Simulation summary

compound  space group  case  method  remark  result
TiHfN  Pmn2₁, no. 31  +1.2% uniaxial strain along [010]  PBE  doubtful: the average over energy may be far from the value at the Fermi level itself, and can even change the other way  DOS near EF (about ±0.2 eV) 0.474 states/eV per atom
Ag2CuSn  Pmn21  -  revPBE  -  DOS near EF (about ±0.2 eV) 0.255 states/eV per atom
CuS  P42/mmc  -  LDA  -  DOS near EF (about ±0.2 eV) 0.359 states/eV per atom; Fermi velocity averaged over the Fermi surface 6.715 10⁵ m/s
ordered Ti₀.₅Hf₀.₅  R-3m, no. 166  -  r2SCAN  -  DOS near EF (about ±0.2 eV) 1.474 states/eV per atom; Fermi velocity averaged over the Fermi surface 3.887 10⁵ m/s